Simulation summary

According to DFT-r2SCAN, the Mo-O pair (Mo on Cu's site and interstitial O) in Cu (Fm-3m) (108-site supercell, 1.90 Å apart, sharing 3 host neighbours, O beside 3 Cu) has a d_min(O-Cu) of 1.87 Å.
According to ωB97M-V/SMD//B3LYP-D4 with no outer waters, the aqueous species La(HO2)(H2O)7²⁺ (distorted capped square antiprismatic, singlet, ligand bound by 1 O and 1 OH, protonated at coordinated O; ligand, in any protonation state: peroxide) has an intrinsic atomic orbital (IAO) charge of the La atom of 1.70 e, an IAO-derived net charge of bound HO2 of -0.63 e, a mean IAO partial charge on the H₂O ligands of 0.13 e and a highest IAO charge on any H atom of 0.428 e.